Simulation summary

Task: estimate the G₀W₀@r²SCAN result for CdZnTe2 [R3m].
Answer: complexity factor of the holes by G0W0 1.1, hole mass by G0W0, in the lightest direction 0.32 mₑ, hole mass by G0W0, in the heaviest direction 1.37 mₑ, assured complexity factor of the holes by G0W0 1.1 and assured density-of-states mass of the holes by G0W0 0.47 mₑ